DFT results

Ag2CO3 [P-6], B_C defect (site 1 of 3), substituted fraction x = 1/6 | r²SCAN (remark: doubtful: the moment doesn't fit the electron count, so bands are partly filled on this k-mesh) | net spin moment of the cell: 0.778 μB | largest spin moment on one atom: 0.056 μB